DFT results

TaFeBa2O6 (No. 123), no spin; DFT (r2SCAN) (remark: doubtful); DOS near E_F (about ±0.4 eV) 0.397 states/eV per atom
hexagonal close-packed Ir; GFN1-xTB (tight binding); θ_D from elastic constants 244.5 K; vs measured: Ir (phase not stated): Debye temperature 420 K (low temperature limit)
Cu2CeSiGe (No. 107), +0.8% biaxial strain in the (100) plane; PET-OMat-S (machine-learned potential); total energy per atom referenced to zero strain 1.406 meV atom⁻¹; avg. in-plane stress (+ = tension) 1.630 GPa
Sn2HfSe6, 2D form; hybrid DFT (HSE06); VBM depth below vacuum 6.6 eV